Computed values

Within scalar-relativistic LDA, an isolated pair of neutral He and Rh atoms (lowest electronic state found, relative to the separate atoms) (remark: not checked against measurements) is found to have an interaction potential at an internuclear distance of 0.07 Å of 10563.3 eV, an interaction potential at an internuclear distance of 0.1 Å of 6142.1 eV, an interaction potential at an internuclear distance of 0.125 Å of 4237.6 eV, an interaction potential at an internuclear distance of 0.15 Å of 3068.8 eV, an interaction potential at an internuclear distance of 0.2 Å of 1798.0 eV and an interaction potential at an internuclear distance of 0.25 Å of 1167.1 eV.

pyridine adsorbed on bare monoclinic ZrO2(-111) (coverage 0.75 per nm², intact) was studied in rev-vdW-DF2//r2SCAN+rVV10, where its adsorption energy, negative when adsorption is favourable equals -1.27 eV.